Calculated properties

| compound | system | method | remark | binding energy (positive if bound) relative to interstitial H 4.3 Å into the amorphous Si4O5N2 (Fermi level at the VBM of Si) [eV] | binding energy (positive if bound) relative to interstitial H 4.3 Å into the amorphous Si4O5N2 (Fermi level at mid-gap of Si) [eV] | binding energy (positive if bound) relative to interstitial H 4.3 Å into the amorphous Si4O5N2 (Fermi level at the CBM of Si) [eV] |
|---|---|---|---|---|---|---|
| O vacancy near the Si4O5N2-on-Si(001) interface after H addition to the defect | d_int = 0.6 Å (in a-Si4O5N2, from interface #1) | HSE06 hybrid DFT | one site in one model; not checked against measurements | 1.77 | 1.97 | 2.13 |